1. Pd2Si (P-62m), interstitial F, most stable site, F next to 1 Si: DFT (r2SCAN) minimum F-Si distance 1.70 Å, distance from F to the nearest ideal Si lattice site 1.10 Å
2. fluorine occupying interstitial sites at the (110) twin boundary of MnP-structured NiSi, 1.47 at/nm² of solute: DFT (r2SCAN) minimum F-Si distance 1.66 Å, minimum F-Ni distance 2.41 Å, Bader-analysis charge state of the fluorine solute (negative = electrons gained) -0.94 e, expansion normal to the boundary relative to the clean boundary 0.22 Å